Simulation summary

Task: estimate the CCSD(T)//ωB97X-D3(BJ) result for gaseous LaHEt2 (name: diethylhydridolanthanum) (remark: not checked against measurements).
Answer: first vertical ionization energy 7.85 eV, adiabatic ionization energy (AIE) including structural rearrangement of the cation 6.91 eV, electron affinity (vertical) 0.18 eV, adiabatic electron affinity (EA_a) 0.49 eV and vertical electron detachment energy of the anion 0.65 eV

Q: What does HSE06 give for the (N_C + N_i) complex in 4H-silicon carbide [P63mc] (4H polytype, charge +1, spin 1/2, on the quasi-cubic site of C, about Cs symmetry, nucleus: C with 1 N at 1.38 Å and 2 Si at 1.80 Å, with the most spin)?
A: The A_iso(¹³C) is 64.8 MHz, the dipolar part of the ¹³C hyperfine interaction, (A∥ − A_iso)/2 is 63.8 MHz, the Voronoi spin population of the atom is 0.662 electrons, the net s-electron spin within the atom's projector augmented-wave sphere is 0.021 electrons and the Np↑ − Np↓ in the atom's PAW sphere is 0.346 electrons.

Task: estimate the r2SCAN on r2SCAN+rVV10 geometries result for a C atom (in CH3In; bonded to 3 H and In) of the adsorbed product of the step O-H* + O-InMe2* → (O)2InMe* + CH4 (earlier: InMe3 binds at O-H and loses Me as CH4) on amorphous SiO2 with a surface OH density of 4.1 nm⁻² (adsorbed at a surface density of 0.69 × 10¹⁴ per cm²) (remark: one small patch, and a learned potential made the glass; the surface is metastable, as it has a lower form; the product may have lower forms).
Answer: atoms-in-molecules (AIM) charge on C in the ground state -0.34 e, net Bader charge of the core-ionized carbon atom, core-hole charge included -1.22 e and number of electrons gained by the adsorbate on core-hole formation from Bader analysis, which overestimates the charge transfer 0.23

Task: estimate the HSE06 on r2SCAN geometries result for an O atom (neighbours Zn at 1.89 Å (which has 4 O), In at 2.07 Å (4 O), In at 2.15 Å (6 O); 2.56 Å from the defect) at interstitial H (charge -1; as H on metal; nearest metals In at 1.8 Å, In at 2.0 Å, Ga at 2.8 Å, Zn at 3.3 Å and Zn at 3.4 Å) in a-InGaZnO (In:Ga:Zn = 4:2:3) (remark: such values missed their lab check; a learned potential made the glass; usually not the lowest form at this charge; includes a lasting rearrangement of the glass).
Answer: NQCC C_Q for ¹⁷O 4.37 MHz and quadrupole asymmetry parameter η 0.08

Q: What does RPBE//rev-vdW-DF2 give for SiI4 adsorption on Ru/Si-terminated CsCl-type RuSi(110) (remark: the same calculation in rev-vdW-DF2 missed its lab check; a pose with a barely broken bond is lower; some starts fell apart, so it may be short-lived)?
A: The adsorption energy, with more negative values meaning stronger binding is 0.11 eV and the E_f [HI(g)/SiH4(g)/H2(g) reference] is -2.21 eV.

Task: estimate the harmonic transition-state theory on optB88-vdW//rev-vdW-DF2 result for the bond-breaking step that turns adsorbed CH3NH2 into adsorbed CH2NH2 plus hydrogen adatom on Ni/Si-terminated NiSi(111) (remark: the same calculation in rev-vdW-DF2 missed its lab check on barriers; a much lower path may exist).
Answer: log10 of the forward rate constant in s⁻¹ at 200 °C -2.9, log10 of the forward rate constant in s⁻¹ at 300 °C 0.0, log10 of the forward rate constant in s⁻¹ at 400 °C 2.1, log₁₀(k_−1/s⁻¹), reverse step, per site with θ = 1 for each reacting adsorbate, T = 300 °C -2.0 and log10 of the reaction probability per incident gas molecule at 300 °C -4.7

Q: What does r2SCAN + transition-state theory with a kT/h prefactor give for a gallium dangling bond back-bonded to three arsenic atoms near the interface of HfO2 with the (110) surface of GaAs (1.0 Å into the GaAs from interface 2, the lower (110) face of GaAs against HfO2, total charge +1, reaction: Ga-H + H in a bond of the channel → bare Ga + H2) (remark: one path at one site in one model; the bonds that change differ from those named; not checked against measurements)?
A: The log10(k_forward [s⁻¹]), ZPE included, at 125 °C is 1.8, the log10(k_forward [s⁻¹]), ZPE included, at 400 °C is 6.6, the log10 of the ZPE-corrected reverse rate constant in s⁻¹ at 125 °C is 5.6 and the log10 of the ZPE-corrected reverse rate constant in s⁻¹ at 400 °C is 8.8.

Task: estimate the r2SCAN on r2SCAN+rVV10 geometries result for an unsupported 3-cation-layer slab model of the (11-20) surface of α-Ga2O3 (corundum, R-3c) (hkl relative to a 5.0 Å × 5.0 Å × 13.4 Å cell, unpassivated) (remark: not checked against measurements).
Answer: energy of the crystal that it was cut from relative to the bulk β (C2/m) phase 28.6 meV per cation

Task: estimate the r2SCAN+rVV10 result for the band of the symmetric Si-C stretch of CH3 bonded to Si (mixed with the rock of CH3 bonded to Si; 2 modes per cell) at the reacting site after the step N-H* + SiMe3(NMe2) → N-SiMe2(NMe2)* + CH4 on β-Si3N4(0001) with 6.0 NH2/nm² and 6.0 NH/nm² (supercell cross-section 1.5 nm²) (remark: such values missed their lab check in r2SCAN+rVV10; the product may have lower forms).
Answer: harmonic wavenumber of the lowest mode in the band 690 cm^-1 and harmonic vibrational frequency of the band's highest mode 702 cm^-1

Q: What does PBE0-D3(BJ)//ωB97X-D3(BJ) give for the gas-phase reaction Si(OCH3)3(CH2CH2CH3) + Si(NH2)4 → Si(NH2)(OCH3)2(CH2CH2CH3) + Si(NH2)3(OCH3) (second reactant: a molecular model of an amino group; surface modeled: silicon nitride) (remark: not checked against measurements; a lower saddle may exist)?
A: The relative enthalpy ΔH of the singlet TS in step 2 of 2 at 298 K (separated reactants as zero) is 67.8 kJ mol⁻¹.

Task: estimate the r2SCAN+rVV10 result for the reaction Ru(tmm)(CO)3 → C7H5O3Ru* + H* (by C-H scission; Ru(tmm)(CO)3 = tricarbonyl(trimethylenemethane)ruthenium) at a full inhibitor layer of ethanethiol (bound by EtSH → C2H5S* + ½ H2; 6.3 per nm²), less one molecule per cell, on bare Ru(0001) surface (simulation cell cross-section 1.57 nm²) (remark: an unconfirmed saddle; the inhibitors move aside, over an unknown barrier).
Answer: Bader charge on the reacting C atom in the transition state -0.29 e and Bader charge on the reacting H atom in the transition state -0.06 e

Q: What does transition-state theory on optB88-vdW//r2SCAN+rVV10 give for the reaction MoOF4 → MoOF3* + F* at a full inhibitor layer of acetic acid (bound by AcOH → C2H3O2* + ½ H2; 5.6 per nm²), less one molecule per cell, on bare (100) face of TiN (1.78 nm² periodic slab, gas held at 10 Pa) (remark: not checked against measurements; with estimated vibrations)?
A: The activation energy of the reaction from the adsorbed state, from the local Arrhenius slope at 400 °C is 0.69 eV, the log10 k_fwd (k_fwd in s⁻¹, adsorbed reactant) at 400 °C is 8.1, the common logarithm of the rate coefficient for the reverse process (per second) at 400 °C is 12.4 and the base-10 logarithm of the per-site forward rate in s⁻¹ at 400 °C, assuming no reverse reaction is 4.2.

Q: What does r2SCAN give for the (Si_Ga + Va_Ga) complex in IGZO [P2/m] (ordered rows of gallium and zinc, defect charge -2)?
A: The net atomic charge from Bader analysis for one Zn atom 2.8 Å from the center of the defect is 1.33 e, the net atomic charge from Bader analysis for one O atom 3.1 Å from the center of the defect is -1.30 e, the net atomic charge from Bader analysis for one O atom 3.2 Å from the center of the defect is -1.29 e, the net atomic charge from Bader analysis for one O atom 3.3 Å from the center of the defect is -1.49 e, the net atomic charge from Bader analysis for one Ga atom 3.6 Å from the center of the defect is 1.92 e and the net atomic charge from Bader analysis for one O atom 3.7 Å from the center of the defect is -1.26 e.

Task: estimate the transition-state theory on r2SCAN-D4//PBE0-D3(BJ) result for the gas-phase reaction Ga(NEtMe)3 → Ga(NHMe)(NEtMe)2 + C2H4 (remark: not checked against measurements).
Answer: log10 of the high-pressure-limit unimolecular rate constant k∞ in s⁻¹ at 200 °C -15.1, log10 of the high-pressure-limit unimolecular rate constant k∞ in s⁻¹ at 300 °C -10.1 and log10 of the high-pressure-limit unimolecular rate constant k∞ in s⁻¹ at 400 °C -6.6

Q: What does G0W0 from r2SCAN + r2SCAN relaxation energies give for Mo on Sc's site in ScAl7N8 [Cm] (an ordered alloy) (remark: less sure for a partly filled d or f shell; an unsure finite-size correction; the host's gap may be too narrow; not converged with the cell's size; not checked against measurements)?
A: The charge-state transition level (3+/2+) referenced to the VBM is 1.57 eV.

Task: estimate the r2SCAN+rVV10//rev-vdW-DF2 result for the surface reaction Mo(NH)F5(ads) → Mo(HF)NF4(ads) on Mo/N-terminated β-Mo2N(001) (remark: the same calculation in rev-vdW-DF2 missed its lab check; may include the slab's own magnetism; a lower path, on which other bonds change too, may exist).
Answer: forward activation barrier from the adsorbed reactant 1.40 eV